Simulation summary

r2SCAN with half a core hole run on a-InZnO (In:Zn = 1:2), O atom (neighbours Zn at 1.94 Å (which has 4 O), Zn at 1.97 Å (4 O), Zn at 2.00 Å (4 O), In at 2.24 Å (6 O)), pristine, quenched model 5, 1 eV broadening, energies calibrated against the measured ZnO peak (remark: such values missed their lab check; a learned potential made the glass) finished: O K-edge absorption onset at a cross section of 0.25 Mb = 531.87 eV, O K-edge XAS intensity-weighted average energy (IWAE, 528–548 eV) = 538.67 eV, O K-edge XAS peak position (1st of 2 peaks) = 536.4 eV, O K-edge photoabsorption peak location (no. 2 of 2) = 540.6 eV
PBEsol run on uncovered (110) face of molybdenum, band of the Al-C stretch of CH3 bonded to Al and Mo (mixed with the Mo-C stretch of CH3 bonded to Al and Mo; one mode per cell) at the reacting site after the step AlHMe2 → AlMe2* + H*, supercell cross-section 1.1 nm² (remark: the product may have lower forms) finished: d_avg of the bonds involved in the stretching mode = 2.098 angstrom
r2SCAN+rVV10 run on Ge-substituted Hf₀.₇₅Zr₀.₂₅O₂ with the tetragonal P42/nmc structure and an Ge cation fraction of 6.25%, cell and ions relaxed to zero stress, single Hf₂₃Zr₇Ge₂O₆₄ SQS cell (remark: not checked against measurements) finished: pseudocubic lattice parameter, shortest axis = 5.047 angstrom, second-longest pseudocubic lattice parameter = 5.051 angstrom, largest pseudocubic lattice parameter = 5.197 angstrom
HSE06 run on regular O atom (as a self-trapping site) near the interface of amorphous Al2O3 on amorphous InGa3Zn2O8, 3.8 Å from interface 2 in a-Al₂O₃, coordinated by 2 Al (remark: one site in one model; this method missed its lab check) finished: Fermi-contact term A_iso for O-17, atom of highest spin density, q = +1 = -51.6 MHz
transition-state theory on r2SCAN+rVV10 run on Nb₂O₅ in non-crystalline form, reaction Nb-O + HF → Nb-F + H-O of one molecule with one Nb-O bond, one representative site, d(Nb–O) = 2 Å, ∠Nb–O–Nb = 163°, attacked Nb bound to 6 O, leaving O to 2 Nb (remark: not checked against measurements; a learned potential made the glass; other bonds change too; may be several orders of magnitude too high; the search is unsure in glasses with a metal; includes the molecule's move from another atom, where it may react more easily; the attacked bond doesn't fully break; no tunnelling or back reaction) finished: log10 of the first-order rate constant in s⁻¹ at 25 °C for a molecule adjacent to the bond = -4.5
PBEsol run on o-HfO₂ (Pbcn), in-plane cell vectors of the polar phase's (101) plane scaled by +3% biaxial strain, own orientation of lowest energy (remark: not checked against measurements) finished: pseudocubic lattice parameter, shortest axis = 4.922 angstrom, second-longest pseudocubic lattice parameter = 5.168 angstrom, largest pseudocubic lattice parameter = 5.684 angstrom
r2SCAN on r2SCAN+rVV10 geometries run on ZnSnO₃ in non-crystalline form, one H2 molecule (remark: not checked against measurements; a learned potential made the glass; for the intact gas, which may also react with the glass; in some cells a lower site may be missing) finished: dissolution energy at the most favourable site (referenced to the free gas, negative for binding, 3-cell median) = 0.39 eV
HSE06 on r2SCAN+rVV10 geometries run on single ZrS₂ sheet placed on a single polar sheet of CuBiP₂S₆, √3×√3 ZrS₂ on the Cu side of the 1×1 polar layer, rotated 30°, polar layer strained to match and polarized toward the interface (remark: not checked against measurements) finished: valence band maximum relative to the vacuum above (at 0.47 of the way from Γ to M in the supercell's folded zone) = -6.485 eV, layer-projected weight of the valence band maximum (VBM) on layer 1 from the bottom = 98 %, layer-projected weight of the valence band maximum (VBM) on layer 2 from the bottom = 2 %, E_CBM − E_vac(above) at M of the supercell's folded zone = -5.105 eV, wavefunction weight on layer 1 from the bottom at the conduction band edge Ec = 1 %, wavefunction weight on layer 2 from the bottom at the conduction band edge Ec = 99 %
PBEsol on HSE06 geometries run on zinc oxide, Na_{Zn}–Ag_{Zn} complex, charge 0, spin 1, about Cs symmetry, nucleus: Na with 4 O at 2.17 to 2.24 Å, part of the defect, 3.2 Å from the atom with the most spin finished: ²³Na nuclear quadrupole coupling constant = 1.36 MHz, atomic spin population (Voronoi partitioning) = 0.002 electrons
PBEsol on HSE06 geometries run on indium phosphide, Hᵢ–B_{In} complex, charge 0, spin 1/2, about C3v symmetry, nucleus: In with 4 P at 2.55 to 2.58 Å, 6.67 Å from the atom with the most spin, mean of 3 alike (remark: this charge is never the stable one) finished: atomic spin population (Voronoi partitioning) = 0.010 electrons
PBEsol run on one-layer AlGaSe₂Te sheet isostructural with α-In₂Se₃, atomic layers Se-Al-Te-Ga-Se counted from the bottom, reversed form, fourfold metal above, in the cell of the polar form with fourfold metal below (remark: not checked against measurements; the polar form is unstable) finished: calculated bandgap energy = 0.1 eV
B3LYP-D4/C-PCM with 12 explicit outer waters run on [Nb(O₂)₃(H₂O)₂]− in water, roughly dodecahedral, singlet, ligand bound by 6 O; ligand, in any protonation state: peroxide finished: average Nb–O(ligand) bond length = 2.009 angstrom, average niobium–water bond length = 2.220 angstrom, number of H-bonds donated to outer-shell waters = 4, number of hydrogen bonds donated to the solute by outer-shell water molecules = 8
RPBE//r2SCAN+rVV10 run on H/Si₀.₅Ge₀.₅(100)-(2×1) at a coverage of one H on each dimer atom, etch step (*GeH)(*Si)2SiH + H2O2(g) → (*GeH)(*Si)SiH(OH) + *Si(OH) (H2O2 breaking the Si-Si back bond), central Si, starting bonds to H/Si/Si/Ge = 1.49/2.35/2.36/2.46 Å, dissociation of the 2.36 Å bond, 1.22 nm² per cell (remark: not checked against measurements; one random arrangement of the alloy) finished: ΔE_rxn from isolated reactants to product = -3.29 eV
r2SCAN+rVV10 run on bare Ru(0001), surface Ru atom (bonded to 9 Ru, and to Cl of the adsorbate; level with the adsorbate-free surface's top heavy atom; one of 2 alike) beside intact adsorbed SiMe2Cl2, coverage 0.99 per nm² (remark: at best metastable, as a reacted form is lower) finished: shortest Ru–Ru bond length = 2.60 angstrom, longest Ru-Ru bond distance = 2.74 angstrom, Ru–Cl bond length to the adsorbate = 2.62 angstrom
r2SCAN+rVV10 run on GeSe in non-crystalline form, reaction Ge-Se + HCl → Ge-Cl + H-Se of one molecule with one Ge-Se bond, molecular precursor state at one 107° Ge–Se–Ge bridge selected for a low transition state, bond to be broken 2.55 Å, 2 Se on the attacked Ge, 2 Ge on the leaving Se (remark: a learned potential made the glass) finished: partial charge of the attacked germanium from Bader analysis = 0.73 e, net Bader charge on the departing Se = -0.63 e, partial charge (Bader) on the molecule's Cl = -0.46 e, AIM charge on the hydrogen atom being transferred = 0.31 e
rev-vdW-DF2 run on clean (100) facet of TiN, ordered monolayer of the carboxylic acid C8H8O2 (R-COOH → RCOO* + ½ H2, R = benzyl), molecular coverage 3.74 nm⁻², 1 per periodic cell (remark: this kind of calculation missed its lab check; such tilts were far too large) finished: chain tilt θt away from the perpendicular to the surface = 53 deg
r2SCAN on HSE06 geometries run on gallium arsenide, V_{As}–Ga_{As} complex, charge 0, spin 1/2, about C1 symmetry, nucleus: As with 4 Ga at 2.45 to 2.50 Å, 4.12 Å from the atom with the most spin finished: ⁷⁵As NQCC = 19.7 MHz, atomic spin population (Voronoi partitioning) = 0.063 electrons
r2SCAN run on hexagonal vanadium nitride [P6̄m2], vacancy-assisted Sc migration, replacing vanadium, with a vanadium-site vacancy as its partner (remark: a structure wasn't relaxed in its final electronic state) finished: net atomic charge of Sc from Bader analysis, lowest-energy state = 1.70 e, μ(Sc) in the lowest-energy state = 0.05 μB, defect-induced volume change upon relaxation, lowest-energy state = 3.6 Å^3, closest Sc-N contact in the lowest-energy structure = 2.09 angstrom, closest Sc-V contact in the lowest-energy structure = 2.65 angstrom
DD-r2SCAN run on silicon, Oᵢ–Fᵢ complex, spin state with total moment 1 μB for defect charge 0 and 0 μB for defect charge -1, metastable form of the defect at charge 0 (remark: one charge is never the lowest (negative U); from an extrapolated curve; such values missed their lab check) finished: Franck–Condon shift dFC in charge state 0, from the geometry of charge state -1 = 0.25 eV, Huang–Rhys S of the final charge state 0 after a vertical transition at the geometry of charge state -1 = 9.8
rev-vdW-DF2 run on α-cristobalite SiO₂(101) surface with 4.9 single silanol groups per nm², band of the O-H stretch of OH bonded to Hf and Si (one mode per cell) at the reacting site after the step Hf-O-H* + Hf(NMe2)4 → Hf-O-Hf(NMe2)3* + HNMe2 (earlier: HfCl4 binds at O-H and loses Cl as HCl, then H2O replaces the grafted group's Cl with OH, releasing HCl (three times)), supercell cross-section 1.6 nm² (remark: such values missed their lab check in r2SCAN+rVV10; the product may have lower forms) finished: band position (harmonic approximation) = 3482 cm^-1
ωB97M-V/SMD//B3LYP-D4 with 12 explicit outer waters and a learned potential's vibrations run on aqueous conversion of [Y(C6H6O7)(H2O)5]⁺ (square antiprismatic, singlet, ligand bound by 1 alcohol OH and 2 carboxyl O, protonated at carboxyl O and coordinated alcohol O) to [Y(C6H6O7)(H2O)7]⁺ (capped square antiprismatic, singlet, ligand bound by 2 carboxyl O, protonated at alcohol O and carboxyl O), balanced by liquid water; ligand, in any protonation state: citrate (remark: not checked against measurements; unsure by about 10 kJ/mol) finished: standard ΔG at 25 °C = 44.0 kJ/mol
PW6B95-D3(BJ)//ωB97X-D3(BJ) run on the gas-phase protolysis MoF5 + (CH3)2NNH2 → Mo(CH3N(CH3)NH)F4 + HF (remark: the same calculation in ωB97M-V missed its lab check on transition metals' reaction enthalpies) finished: ΔH of reaction at 298 K = -68.0 kJ/mol
r2SCAN+rVV10 run on Y₂Si₂O₇ in non-crystalline form, one He atom, at one cell's bottleneck, in a ring of 2 Y, 2 Si and 4 O atoms, centred 1.67 Å from the nearest atom of the undisturbed glass, closest contact He to O 2.11 Å (remark: a learned potential made the glass) finished: diffusion jump length λ = 3.6 angstrom, maximum net displacement of a glass atom in the jump over the barrier = 0.4 angstrom, activation energy for that single hop out of the shallower well (coarser computational settings) = 0.30 eV, energy barrier for that single jump from its lower-energy side at coarser settings = 1.05 eV
HSE06 on r2SCAN geometries run on a-InZnO (In:Zn = 1:1), Zn atom (bonded to 4 O; 3.74 Å from the defect) at an O vacancy with one H 2.3 Å away (charge -1; as H on metal; the missing O was bonded to 1 In and 3 Zn; the metals nearest to the vacant site are In at 1.9 Å, Zn at 2.0 Å, Zn at 2.2 Å, Zn at 2.2 Å and In at 3.0 Å) (remark: such values missed their lab check; a learned potential made the glass; it may ionize in a larger cell; metals trap two of the electrons, and in HSE06 such forms are almost never as stable as charge +1) finished: ⁶⁷Zn quadrupolar coupling constant C_Q = -23.3 MHz